Simulation summary

formula & symmetry & functional & result \\
\hline
VHf$_{10}$Sb$_5$ & I422 & DFT-r2SCAN & Hf 5d contribution to N(E$_F$) in states per eV per Hf atom 0.82; V 3d contribution to N(E$_F$) in states per eV per V atom 1.06; Sb 5s contribution to N(E$_F$) in states per eV per Sb atom 0.013; Sb 5p contribution to N(E$_F$) in states per eV per Sb atom 0.091 \\
Ga$_2$Cu$_3$Dy & P6/mmm & DFT-r2SCAN & Dy 5d contribution to N(E$_F$) in states per eV per Dy atom 0.91; Cu 3d contribution to N(E$_F$) in states per eV per Cu atom 0.11; Ga 4s contribution to N(E$_F$) in states per eV per Ga atom 0.036; Ga 4p contribution to N(E$_F$) in states per eV per Ga atom 0.37 \\
Y3CuAl3 & C2/m & DFT-r2SCAN & Y 4d contribution to N(E$_F$) in states per eV per Y atom 0.90; Cu 3d contribution to N(E$_F$) in states per eV per Cu atom 0.12; Al 3p contribution to N(E$_F$) in states per eV per Al atom 0.42 \\
Mn$_{12}$Sc & I-4m2 & DFT-r2SCAN & Sc 3d contribution to N(E$_F$) in states per eV per Sc atom 0.53; Mn 3d contribution to N(E$_F$) in states per eV per Mn atom 0.26 \\
AlZnPdSc & F-43m & DFT-r2SCAN & Sc 3d contribution to N(E$_F$) in states per eV per Sc atom 0.78; Pd 4d contribution to N(E$_F$) in states per eV per Pd atom 0.19; Zn 3d contribution to N(E$_F$) in states per eV per Zn atom 0.015; Al 3p contribution to N(E$_F$) in states per eV per Al atom 0.36 \\
ZnRu$_5$Y$_6$ & Immm & DFT-r2SCAN & Y 4d contribution to N(E$_F$) in states per eV per Y atom 0.39; Ru 4d contribution to N(E$_F$) in states per eV per Ru atom 0.42; Zn 3d contribution to N(E$_F$) in states per eV per Zn atom 0.011 \\
Ca3Ag8Bi & R3m & DFT-r2SCAN & Ca 3d contribution to N(E$_F$) in states per eV per Ca atom 0.42; Ag 4d contribution to N(E$_F$) in states per eV per Ag atom 0.051; Bi 6s contribution to N(E$_F$) in states per eV per Bi atom 0.040; Bi 6p contribution to N(E$_F$) in states per eV per Bi atom 0.53 \\
Ta$_3$TiCa$_3$N$_8$ & R-3m & DFT-r2SCAN & Ca 3d contribution to N(E$_F$) in states per eV per Ca atom 0.15; Ti 3d contribution to N(E$_F$) in states per eV per Ti atom 0.19; Ta 5d contribution to N(E$_F$) in states per eV per Ta atom 0.35; N 2p contribution to N(E$_F$) in states per eV per N atom 0.058 \\
Sb$_2$S & P-3m1 & r2SCAN+rVV10 & Sb 5s contribution to N(E$_F$) in states per eV per Sb atom 0.005; Sb 5p contribution to N(E$_F$) in states per eV per Sb atom 0.045; S 3p contribution to N(E$_F$) in states per eV per S atom 0.011 \\
Sn$_3$Pt$_8$La$_3$ & C2/m & DFT-r2SCAN & La 5d contribution to N(E$_F$) in states per eV per La atom 0.41; La 4f contribution to N(E$_F$) in states per eV per La atom 0.066; Pt 5d contribution to N(E$_F$) in states per eV per Pt atom 0.23; Sn 5s contribution to N(E$_F$) in states per eV per Sn atom 0.056; Sn 5p contribution to N(E$_F$) in states per eV per Sn atom 0.39 \\
Zr3Cu4Si4 & Immm & DFT-r2SCAN & Zr 4d contribution to N(E$_F$) in states per eV per Zr atom 0.70; Cu 3d contribution to N(E$_F$) in states per eV per Cu atom 0.092; Si 3p contribution to N(E$_F$) in states per eV per Si atom 0.13 \\
Ag$_2$As$_2$Se$_5$ & C2/m & r2SCAN+rVV10 & Ag 4d contribution to N(E$_F$) in states per eV per Ag atom 0.22; As 4s contribution to N(E$_F$) in states per eV per As atom 0.006; As 4p contribution to N(E$_F$) in states per eV per As atom 0.045; Se 4p contribution to N(E$_F$) in states per eV per Se atom 0.51 \\
Pt2Mo-type Ni$_2$Mo & Immm & DFT-r2SCAN & Mo 4d contribution to N(E$_F$) in states per eV per Mo atom 0.80; Ni 3d contribution to N(E$_F$) in states per eV per Ni atom 0.53 \\
Zn$_2$Pt$_2$LaSr & P-3m1 & DFT-r2SCAN & Sr 4d contribution to N(E$_F$) in states per eV per Sr atom 0.70; La 5d contribution to N(E$_F$) in states per eV per La atom 1.32; La 4f contribution to N(E$_F$) in states per eV per La atom 0.096; Pt 5d contribution to N(E$_F$) in states per eV per Pt atom 0.19; Zn 3d contribution to N(E$_F$) in states per eV per Zn atom 0.009 \\
KEuN$_3$H$_6$ & P2$_1$/c & DFT-r2SCAN & Eu 5d contribution to N(E$_F$) in states per eV per Eu atom 0.034; Eu 4f contribution to N(E$_F$) in states per eV per Eu atom 1.34; N 2p contribution to N(E$_F$) in states per eV per N atom 0.021; H 1s contribution to N(E$_F$) in states per eV per H atom 0.005 \\
NiCrV$_4$ & P4/mmm & DFT-r2SCAN & V 3d contribution to N(E$_F$) in states per eV per V atom 0.78; Cr 3d contribution to N(E$_F$) in states per eV per Cr atom 0.67; Ni 3d contribution to N(E$_F$) in states per eV per Ni atom 0.84 \\
La8CoRhPd2 & P2/m & DFT-r2SCAN & La 5d contribution to N(E$_F$) in states per eV per La atom 0.88; La 4f contribution to N(E$_F$) in states per eV per La atom 0.085; Co 3d contribution to N(E$_F$) in states per eV per Co atom 0.25; Rh 4d contribution to N(E$_F$) in states per eV per Rh atom 0.12; Pd 4d contribution to N(E$_F$) in states per eV per Pd atom 0.10 \\
Fe$_5$V$_3$ & Im-3m & DFT-r2SCAN & V 3d contribution to N(E$_F$) in states per eV per V atom 0.88; Fe 3d contribution to N(E$_F$) in states per eV per Fe atom 0.41 \\
ZrTi2Ni2Pd2As4 & Pm & DFT-r2SCAN & Zr 4d contribution to N(E$_F$) in states per eV per Zr atom 0.26; Ti 3d contribution to N(E$_F$) in states per eV per Ti atom 0.47; Ni 3d contribution to N(E$_F$) in states per eV per Ni atom 0.19; Pd 4d contribution to N(E$_F$) in states per eV per Pd atom 0.087; As 4s contribution to N(E$_F$) in states per eV per As atom 0.005; As 4p contribution to N(E$_F$) in states per eV per As atom 0.072 \\
Na4ScNp3N8 & C2/m & DFT-r2SCAN & Sc 3d contribution to N(E$_F$) in states per eV per Sc atom 0.006; Np 6d contribution to N(E$_F$) in states per eV per Np atom 0.014; Np 5f contribution to N(E$_F$) in states per eV per Np atom 0.15; N 2p contribution to N(E$_F$) in states per eV per N atom 0.008 \\
CuCa & R-3m & r2SCAN+rVV10 & Ca 3d contribution to N(E$_F$) in states per eV per Ca atom 0.47; Cu 3d contribution to N(E$_F$) in states per eV per Cu atom 0.063 \\
Al$_6$GaMg & Amm2 & DFT-r2SCAN & Ga 4s contribution to N(E$_F$) in states per eV per Ga atom 0.085; Ga 4p contribution to N(E$_F$) in states per eV per Ga atom 0.25; Al 3p contribution to N(E$_F$) in states per eV per Al atom 0.24 \\
Zn$_5$Rh$_6$Zr & Cmmm & DFT-r2SCAN & Zr 4d contribution to N(E$_F$) in states per eV per Zr atom 0.20; Rh 4d contribution to N(E$_F$) in states per eV per Rh atom 0.50; Zn 3d contribution to N(E$_F$) in states per eV per Zn atom 0.013 \\
MnTa$_8$ & I4/mmm & DFT-r2SCAN & Ta 5d contribution to N(E$_F$) in states per eV per Ta atom 0.90; Mn 3d contribution to N(E$_F$) in states per eV per Mn atom 1.13 \\